DFT results

[r2SCAN+rVV10] alpha-cristobalite SiO₂ (101) surface carrying 4.9 × 10¹⁴ single silanols/cm², band of the antisymmetric Mo-Cl stretch of Cl bonded to Mo (the higher in wavenumber of 2 such; one mode per cell) at the reacting site before the step O-MoCl4* + AlEt3 → O-MoEtCl3* + AlEt2Cl (earlier: MoCl5 binds at O-H and loses Cl as HCl), 1.6 nm² cell (remark: not checked against measurements): out-of-plane IR intensity per cell = 0.3 km/mol
[GGA-PBEsol] clean (2 × 1) Si(001) surface, band of the Sn-H stretch of SnH3 bonded to Ge (one mode per cell) at the reacting site after the step SnH4(g) → SnH3* + H* (at neighbouring atoms of two dimers in one row (bare Ge and bare Ge)), 2.4 nm² cell (remark: not checked against measurements; the product may have lower forms): out-of-plane IR intensity per cell = 7.0 km/mol
[r2SCAN+rVV10] (2×1)-O on Mo(110), 0.5 ML, threefold hollow adsorption, band of the symmetric Mo-S stretch of SH bonded to three Mo (one mode per cell) at the reacting site after the step H2S → SH* + H* (H2S dissociates at a bond to H), 1.1 nm² cell (remark: not checked against measurements; the product may have lower forms): out-of-plane IR intensity per cell = 1.6 km/mol
[r2SCAN+rVV10] clean Ru(0001), band of the C-C stretch of CH bonded to two C and Ru (mixed with the bend of CH bonded to two C and Ru; the 2nd highest in wavenumber of 5 such; 2 modes per cell) at the reacting site after the step RuCp2 → Ru(C5H5)* + C5H5*, 1.0 nm² cell (remark: not checked against measurements; the product may have lower forms): out-of-plane IR intensity per cell = 0.0 km/mol
[GGA-PBEsol] β-Si₃N₄(0001) with NH₂ and NH coverages of 6.0 and 6.0 nm⁻², band of the Hf-N stretch of NH2 bonded to Hf (the lower in wavenumber of 2 such; one mode per cell) at the reacting site after the step N-HfCl2(NH2)* + NH3 → N-HfCl(NH2)2* + HCl (earlier: HfCl4 binds at N-H and loses Cl as HCl, then NH3 replaces the grafted group's Cl with NH2, releasing HCl), 1.5 nm² cell (remark: not checked against measurements; the product may have lower forms; less sure, as it couples to atoms that were held; rough, from few k-points): in-plane infrared intensity Ix + Iy per cell = 280 km/mol
[GGA-PBEsol] clean amorphous InGaZnO₄ surface, band of the antisymmetric C-H stretch of CH3 bonded to two Zn (the lower in wavenumber of 2 such; one mode per cell) at the reacting site after the step AlMe2* → AlMe* + Me* (earlier: AlMe3 monomer dissociates at its bond to Me), 1.2 nm² cell (remark: not checked against measurements; one small patch, and a learned potential made the glass; the product may have lower forms; rough, from few k-points): in-plane infrared intensity Ix + Iy per cell = 7.3 km/mol